## In at the Rh(111)/β-Si₃N₄(0001) coincidence interface, substituting for Rh 0.8 Å from the interface plane, one solute atom per 1.56 nm², matched at 25:3 surface cells, rotated by 30°, Si3N4 strained by 2% and 2%
r²SCAN results
remark: not checked against measurements; an idealized interface, with no sites tried inside the Si3N4
segregation energy ΔE_seg from a bulk Rh substitutional site (negative if bound): -0.34 eV

## extra O atom at an interstitial site near the amorphous HfO₂/amorphous In₂O₃ interface, 3.0 Å into the amorphous HfO2 from interface 2, bonded to 3 Hf + 1 O at charge 0, bonded to 3 Hf at charge -2, Fermi level at the VBM of amorphous In2O3, against O2 molecules
r²SCAN results
remark: one site in one model; not checked against measurements
defect formation energy in charge state 0: 0.53 eV
defect formation energy in charge state -1: 1.77 eV
defect formation energy in charge state -2: 2.67 eV

## Ti-substituted α-Ga₂O₃ (R-3c, 1.56% Ti on the Ga site, 6.5×10²⁰ cm⁻³), periodic array of neutral dopants, at the undoped r2SCAN lattice, site symmetry 1, no spin-orbit coupling
r²SCAN results
remark: not checked against measurements; another form is close in energy, and other methods may prefer it; dopant states pin the Fermi level, so the carrier count is an estimate
mean energy of the lowest Ti d resonance in the majority spin channel of the conduction band relative to the VBM: 3.80 eV
bottom edge of the lowest Ti d level (majority spin) in the CB relative to the VBM: 3.80 eV
E_top − E_VBM of the lowest majority-spin Ti d resonance in the conduction band: 3.80 eV
degree of filling of the lowest majority-spin titanium d impurity level in the conduction band: 100 %
localisation on the Ti atom of the lowest majority-spin Ti d band in the conduction band: 87 %

## amorphous oxide of In and Zn in the atomic ratio 1:1, O atom (bonded to 2 In and 1 Zn at 1.98 to 2.06 Å), defect-free, quenched sample 7
r2SCAN with semicore states results
remark: such values missed their lab check; a learned potential made the glass
¹⁷O QCC (C_Q): 5.40 MHz

## a Ga dangling bond (backed by three N) with added S near the interface of SiO2 on the polar faces of GaN, 0.7 Å into the GaN from interface 1, the Ga face, (0001), of GaN against SiO2
TASK results
remark: one site in one model; a metastable level in HSE06; a lower structure may be missing; the passivant also bonds to other atoms; the same calculation in HSE06 missed its lab check
Fermi level position above the GaN VBM where the stable charge state changes between +1 and 0: 1.51 eV
Fermi level position above the GaN VBM where the stable charge state changes between 0 and -1: 0.94 eV

## third TS in the aqueous hydrolytic cleavage of the Si-O bond of Si(OSiH₃)₂Cl-OSiH₃ (a cluster model of SiO₂) with H₃PO₄ as helper, 3 further explicit waters, etchant at 1 mol/L, associative path; at this point: Si-O breaks
B3LYP-D4/C-PCM results
internuclear distance of the scissile Si–O bond to the leaving group: 2.296 angstrom
imaginary frequency magnitude: 126 cm^-1

## bare Al(111) surface, ordered monolayer of the alkyne C8H6 (R-C≡CH → RCC* + ½ H2, R = phenyl), 4.84 molecules per nm², 2 per cell
optB88-vdW on rev-vdW-DF2 geometries results
remark: this kind of calculation missed its lab check; such changes were mostly too negative; noisy by about 0.05 eV; a thicker slab binds a little more weakly
work function shift relative to the uncoated surface: -1.00 eV

## AlN(0001) with 3/4 ML NH₂ and 1/4 ML NH₃ on the Al top layer, recoil ejection of H from the surface, kick along the outward normal to the H atom, which has 1 H-N bond to the surface and is outermost, 1.00 nm² cell at 0 K, one trajectory after a recoil of 5.737 eV
r2SCAN molecular dynamics results
highest force resisting the escape of H from the surface: 4.94 eV/Å
hydrogen height increase Δh at peak force: 0.62 angstrom
polar emission angle as the H comes clear of the surface: 49 deg
lateral KE of the ejected H as it comes clear: 0.30 eV
slab kinetic energy at the moment of H escape: 0.15 eV
Δr_max of the slab atoms as the ejected H comes clear: 0.51 angstrom

## gas-phase ligand exchange VOCl3 + Al(N(CH3)2)3 → VO(N(CH3)2)Cl2 + Al(N(CH3)2)2Cl
transition-state theory with Eckart tunneling on PW6B95-D3(BJ)//ωB97X-D3(BJ) results
remark: not checked against measurements; one step's saddle wasn't found in DFT; overstated, as the saddle lies below the reactants
log₁₀[k∞(100 °C)/(cm³ molec⁻¹ s⁻¹)]: -10.3
log₁₀[k∞(200 °C)/(cm³ molec⁻¹ s⁻¹)]: -11.5
log₁₀[k∞(300 °C)/(cm³ molec⁻¹ s⁻¹)]: -12.4
log₁₀[k∞(400 °C)/(cm³ molec⁻¹ s⁻¹)]: -12.9

## amorphous Ta₂O₅ with 4.7 OH groups/nm², O atom (bonded to H and C, and to Ta of the surface) of intact adsorbed EtOH, coverage 0.79 per nm²
r2SCAN+rVV10 results
remark: one small patch, and a learned potential made the glass; the surface is metastable, as it has a lower form
O–H bond length: 0.97 angstrom
O–C bond length: 1.46 angstrom
oxygen–tantalum bond distance to the surface: 2.25 angstrom
height above the topmost non-hydrogen atom of the adsorbate-free surface: -1.2 angstrom

## rutile SnO2 in P42/mnm, Ag on Sn's site, net spin 1 μB at charge 0 and 2 μB at charge -1
DD-r2SCAN results
transition level ε(0/-1) measured from the VBM: 1.74 eV
transition level ε(0/-1) measured down from the CBM: 2.25 eV

## α-cristobalite SiO2(101) with 4.9 single silanols per nm², reaction O-SbCl2* + H2S → O-SbCl(SH)* + HCl (co-reactant's ligand exchange; following O-H* + SbCl3 → O-SbCl2* + HCl; the grafted Sb is bonded to one O of the surface), 1.63 nm² cell
r2SCAN+rVV10 results
R(H-Cl) in the transition-state geometry, new bond: 1.77 angstrom
R(Sb-S) in the transition-state geometry, new bond: 2.62 angstrom
R(S-H) in the transition-state geometry, bond broken: 1.48 angstrom
R(Sb-Cl) in the transition-state geometry, bond broken: 3.13 angstrom
lower bound on the imaginary vibrational wavenumber of the transition state: 68 cm^-1